Simulation summary

* Li1 Np1 Se4 Zr1 in Imma, orthorhombic: r2SCAN+rVV10 mean atoms-in-molecules (AIM) charge on Li 0.89 e, mean atoms-in-molecules (AIM) charge on Np 1.80 e, mean atoms-in-molecules (AIM) charge on Zr 2.05 e, mean atoms-in-molecules (AIM) charge on Se -1.19 e